Simulation summary

GePtSe (#29)
functional: r2SCAN+rVV10
net magnetization: 0.00 μ_B/atom